First-principles data

When the band of the skeletal bend at CH bonded to two C and O (mixed with the skeletal bend at Al bonded to C and three O; rock of CH3 bonded to C; one mode per cell) at the reacting site after the step O-SiMe3* + AlMe2(OiPr) → O-AlMe(OiPr)* + SiMe4 (earlier: SiMe3(NMe2) binds at O-H and loses NMe2 as HNMe2) on SiO2(101) (α-cristobalite, 4.9 single silanols/nm²) (cell area 1.6 nm²) is calculated with r²SCAN+rVV10 (remark: not checked against measurements; the product may have lower forms), the IIR per cell (E ⊥ surface) is 7.4 km/mol.